Q: What does binary-encounter-Bethe (BEB) theory on Hartree-Fock orbitals with an ωB97M-V threshold give for gaseous GeH3(SMe) (name: (methanethiolato)germane) (remark: not checked against measurements)?
A: The electron-impact ionization rate coefficient (Maxwellian electrons, kT = 2 eV) is 4.2e-16 m³/s, the electron-impact ionization rate coefficient (Maxwellian electrons, kT = 3 eV) is 3.1e-15 m³/s, the electron-impact ionization rate coefficient (Maxwellian electrons, kT = 5 eV) is 1.8e-14 m³/s and the electron-impact ionization rate coefficient (Maxwellian electrons, kT = 10 eV) is 8.7e-14 m³/s.

Task: estimate the DFT-r2SCAN result for an H atom (of a hydroxyl; nearest O at 0.987 and 1.71 Å; its O has Ga at 1.89 Å (which has 5 O), Ga at 1.94 Å (5 O)) at an O vacancy holding two H (charge +2; as one H on metal and a hydroxyl; the missing O was bonded to 1 Ga and 3 Zn; nearest metals Ga at 1.7 Å, Zn at 2.1 Å, Zn at 2.2 Å, Zn at 2.7 Å and Ga at 3.0 Å) in amorphous In-Ga-Zn-O (In:Ga:Zn = 1:3:2) (remark: such values missed their lab check, which had only other elements; a learned potential made the glass; includes a lasting rearrangement of the glass).
Answer: quadrupole coupling C_Q of ²H 0.224 MHz and field-gradient asymmetry η 0.10

Q: What does HSE06-D3(BJ)//r2SCAN+rVV10 give for the reaction [C4H10O3P]* + Ru(PhEt)(Et-chd) → [C4H10O3P]Ru(PhEt)* + Et-chd (Ru(PhEt)(Et-chd) = (1-ethyl-1,4-cyclohexadiene)(ethylbenzene)ruthenium) at a full inhibitor layer of butylphosphonic acid (bound by BuPO3H2 + OH* → PC4H10O3* + H2O; 0.7 per nm²) on methyl-terminated amorphous SiO2 with residual OH (2.8 Si-CH3 and 1.4 OH per nm²), a model of SiOCH (1.45 nm² cell) (remark: not checked against measurements; from a constrained structure, not a true saddle; one patch of a glass that a learned potential made; the constraint may raise the top; the products lie above the transition state; the slab may have a lower form)?
A: The transition-state energy (relative to the separated reactants) is 1.85 eV.

Task: estimate the LAK on r2SCAN geometries result for an H atom (neighbours Zn at 1.61 Å (which has 3 O), Zn at 1.65 Å (3 O); nearest O at 2.55 and 2.65 Å) at interstitial H (charge -1; as H on metal; nearest metals Zn at 1.6 Å, Zn at 1.6 Å, In at 2.7 Å, Zn at 3.1 Å and Zn at 3.2 Å) in amorphous In-Ga-Zn-O (In:Ga:Zn = 1:3:6) (remark: such values missed their lab check, which had only other elements; a learned potential made the glass; usually not the lowest form at this charge; includes a lasting rearrangement of the glass).
Answer: quadrupole coupling C_Q of ²H 0.077 MHz and field-gradient asymmetry η 0.37

Q: What does r2SCAN+rVV10 give for polar orthorhombic (Pca21) ZrO2 with Al on 6.25% of the cation sites and compensating vacancies on 1.56% of the O sites ((111) film at -1% biaxial strain, one quasi-random Zr30Al2O63 cell, single domain, axis 1 the long one and 3 along the polarization as counted from fluorite) (remark: not checked against measurements; the polar phase is strongly distorted)?
A: The elastic constant C44 is 69 GPa, the elastic constant C55 is 37 GPa and the elastic constant C66 is 82 GPa.

Q: What does DFT-HSE06 give for a Rh_Ti center in tetragonal BTO (P4mm, No. 99) (remark: the perfect host is probably unstable at 0 K; a charge may not be stable; the carriers may be the host's own)?
A: The highest stable charge is 3 e.

Task: estimate the rev-vdW-DF2 result for the CH3N(CH2)CH3 adsorbate on Co(0001).
Answer: net Bader charge on the adsorbate -0.22 e, work function change on adsorption (one adsorbate per 0.85 nm²) -1.34 eV and highest harmonic wavenumber of the adsorbate 3019 cm-1

Q: What does DFT-PBEsol give for antisite disorder in ruthenium monosilicide (RuSi) (Pm-3m, No. 221) (long-range order parameter 0.51, where 1 is ordered and 0 random) (remark: the lattice partly rebuilt itself on relaxing; a cell changed shape, which a film might not allow)?
A: The shortest distance from Ru to the nearest Ru is 2.47 Å, the shortest distance from Ru to the nearest Si is 2.24 Å and the shortest distance from Si to the nearest Si is 2.31 Å.

Task: estimate the transition-state theory on optB88-vdW//r2SCAN+rVV10 result for butanal adsorbed on bare (110) face of molybdenum (1.12 nm² cell, gas at 10 Pa) (remark: not checked against measurements).
Answer: log10 of the equilibrium fractional coverage by the intact molecule, ignoring reactions (250 °C) 0.0

Task: estimate the DD-PBE0 on r2SCAN geometries result for an isolated Mo atom dissolved interstitially in an amorphous Si-rich SiN:H dielectric (H atomic fraction 13%) (mean over cells' lowest sites) (remark: not checked against measurements; the glass is a bond-switching model; charge or spin leaves the guest in some cells; inside a band).
Answer: transition level above valence band (+4/+3) -0.85 eV

Q: What does ωB97M-V//ωB97X-D3(BJ) give for gaseous SiMe2(OH) (name: hydroxodimethylsilicon)?
A: The root-mean-square radius of the extra electron's orbital in the relaxed anion is 1.9 Å.

Task: estimate the B3LYP-D4/C-PCM result for the first transition state in the aqueous cleavage of the B-O bond of [B(OH)F2-OSiH3]⁻ (a cluster model of borosilicate glass) by acid hydrolysis with H3O⁺ (3 further explicit waters, etchant at 1 mol/L, dissociative path; at this point: B-O breaks).
Answer: B-O distance (bond to the leaving group) 2.143 Å and magnitude of the imaginary frequency 99 cm-1

Q: What does RPBE + defect scattering theory give for interstitial Cl in W5Si3 (I4/mcm) (remark: not checked against measurements; a host atom left its site as it relaxed; spin-orbit coupling would change it)?
A: The residual resistivity in the dilute limit (averaged over directions) is 71.4 μΩ cm per at.%.

Q: What does r2SCAN ΔSCF give for an O atom (neighbours Ga at 1.80 Å (which has 4 O), Zn at 1.95 Å (4 O), In at 2.13 Å (5 O)) in amorphous InGaZnO4 with a low mass density of 4.75 g cm⁻³ (defect-free, quenched sample 7) (remark: not checked against measurements; a learned potential made the glass)?
A: The core-level O 1s binding-energy shift (relative to its element's mean in the defect-free film) is -0.26 eV.

Task: estimate the r2SCAN ΔSCF result for an In atom (neighbours O at 2.10, 2.14, 2.15 and 2.18 Å; H at 1.98 Å; nearest metal Ga at 3.21 Å; 1.98 Å from the defect) at interstitial H (charge -1; as H on metal; nearest metals In at 2.0 Å, Ga at 2.1 Å, In at 2.2 Å, Ga at 2.6 Å and Ga at 3.0 Å) in amorphous In-Ga-Zn-O (In:Ga:Zn = 2:2:1) (remark: not checked against measurements; a learned potential made the glass; usually not the lowest form at this charge; without the cell's charged background, about 0.2 eV higher per unit of positive charge).
Answer: core-level In 3d binding-energy shift (relative to its element's mean in the defect-free film) -0.17 eV

Task: estimate the r2SCAN+rVV10 result for AlMe2Cl adsorbed on Ru(0001), with a full layer of H in fcc hollows (coverage 0.99 per nm², intact).
Answer: shortest nonbonded distance from adsorbate Al to surface Ru 3.58 Å and largest change in Al-Cl bond length on adsorption 0.026 Å

Task: estimate the r2SCAN+rVV10 result for the reaction Al* + 3 F* + 3 SiBr4(g) → AlBr3(g) + 3 SiFBr3(g) at the added Al atom (originally bonded to 5 F) on α-AlF3(01-12) with a single AlF3 ad-unit (1.92 nm² cell) (remark: this method missed its lab check on which materials etch).
Answer: overall reaction energy per atom removed 2.53 eV

Task: estimate the r2SCAN+rVV10 result for an O vacancy near the interface of a-HfO2 on ML WS2 (3.2 Å into the amorphous HfO2 from interface 1, at a site bonded to 3 Hf, Fermi level at the VBM of monolayer WS2, against O2 molecules) (remark: one site in one model; not checked against measurements).
Answer: formation energy (charge +1) 4.23 eV and formation energy (charge 0) 6.61 eV

Q: What does ωB97M-V//ωB97X-D3(BJ) give for the gas-phase dissociation InH(NEt2) → In(NEt2) + H (remark: not checked against measurements)?
A: The bond dissociation energy at 0 K is 1.06 eV.

Task: estimate the optB88-vdW//rev-vdW-DF2 result for star-C4 adsorbed on Si-terminated CoSi2(111) (star-C4: three bare carbon atoms around a fourth) (remark: the same calculation in rev-vdW-DF2 missed its lab check).
Answer: formation energy (against CH4(g) and H2(g)) 9.10 eV

Task: estimate the DFT-r2SCAN result for S on As's site at the perfect screw dislocation in gallium(III) arsenide (GaAs) (F-43m, No. 216) (Burgers vector 1/2⟨110⟩, line along ⟨110⟩, core structure: glide set, reconstructed with a double period, one defect per 16.0 Å of line).
Answer: distance from S to its nearest atom (at the core, charge -1) 2.3 Å, Löwdin charge of S (at the core, charge -1) -0.16 e, distance of its best site from the core's centre (charge -1) 0.9 Å and excess Voronoi volume of its best site in the clean core (charge -1) 5.6 %

Task: estimate the r2SCAN molecular dynamics result for one impact of a neutral 15 eV Ar atom on Si(100)-(2×1), with one Cl on each dimer atom (incident along the normal, aimed at a point 0.1 Å from the highest Si atom, on a line that passes 0.75 Å from Cl 1.9 Å above the top and 0.10 Å from Si at the top, slab at 0 K, depths below the host's highest atom, negative above it) (remark: one trajectory, not a mean).
Answer: distance from the projectile to its nearest atom (at 1.3 fs) 3.67 Å, distance from the projectile to its nearest atom (at 8.9 fs) 3.04 Å, distance from the projectile to its nearest atom (at 16.6 fs) 2.43 Å, distance from the projectile to its nearest atom (at 25.1 fs) 1.93 Å, distance from the projectile to its nearest atom (at 29.3 fs) 1.86 Å and distance from the projectile to its nearest atom (at 38.8 fs) 2.25 Å

Q: What does ωB97M-V without VV10//ωB97X-D3(BJ) give for gaseous mmp (name: 1-methoxy-2-methyl-2-propoxyl radical)?
A: The dipole moment is 1.30 D.

Task: estimate the DFT-HSE06 result for a nearest-neighbor V_Si–B_Si pair in 4H-silicon carbide (P6_3mc, No. 186) (on the hexagonal site of Si and the hexagonal site of Si, net spin 1 μB at charge 0 and 0 μB at charge -1) (remark: the same atoms are lower as another defect; may be a broken-symmetry spin state; the spin is unsure; such values missed their lab check).
Answer: emission width at 0 K (electron capture at charge 0) 0.41 eV and emission width at 0 K (hole capture at charge -1) 0.35 eV